First-principles data

crystal	symmetry	case	theory	remark	surface energy σ [J m⁻²]
Nb4CuSe8	P63/mmc	(0001) slab	r²SCAN+rVV10	-	0.4
Lu8Y7VO24	P-3m1	(310) surface	r²SCAN	may be polar	1.2
AsTe	P-3m1	(0001) slab	r²SCAN+D4	-	0.1
Ge2As2Se5	P-3m1	(0001) surface	r²SCAN+rVV10	-	0.2
Al4CdP4Se	Cm	(010) slab	r²SCAN+rVV10	-	1.0
TiSiO4	F-43m	(110) surface	r²SCAN	-	1.1
Ni2Mg	Fd-3m	(100) slab	r²SCAN+rVV10	-	2.1
Cs3HTe2	P21/c	(10-1) slab	r²SCAN+rVV10	-	0.2
Ta12Ca7SiO38	R3	(11-20) slab	r²SCAN	perhaps lowered by a distortion	0.9
PbIBr	Pnma	(100) slab	r²SCAN+rVV10	-	0.2
InCuNi2	Fm-3m	(110) slab, spin polarization neglected	r²SCAN	-	1.5
VYO4	Cmcm	(021) slab	r²SCAN	-	0.8